We ran DD-r2SCANH on Rb2NaRhI2Br4 in C2/m and found that its calculated energy band gap is 3.73 eV.
We ran r2SCAN+D4 on Na2Ag2ThS4 in C2/m, No. 12 and found that its average electronic part of the relative permittivity is 5.236 and its static refractive index n(0) averaged over directions is 2.288.